We ran r2SCAN+D4 on a two-dimensional crystal of ordered In₀.₂₅Ga₀.₇₅Se (P2/m, monoclinic) (2-layer) and found that its calculated E_gap is 1.82 eV.
When a (001)-oriented film of CeTeCl (roughly 8 angstroms thick) is calculated with HSE, the ionization energy is 6.31 eV.
When HgZn2SSe2 (I-4m2) is calculated with Stillinger-Weber (force field), the Hill shear modulus is 27.16 GPa, the VRH-averaged elastic modulus E is 72.00 GPa, the C11 is 98.92 GPa, the C12 is 45.65 GPa, the C13 is 57.53 GPa and the C33 is 101.5 GPa.
When a neutral O vacancy defect (Vac_O) (site 1 of 2) in NiBi₂O₆ (Pnnm, orthorhombic) (36-site supercell, all Δμ = 0 relative to the elemental phases) is calculated with HSE (remark: doubtful: it includes the strain energy of another functional's geometry), the formation energy E_f is 0.08 eV.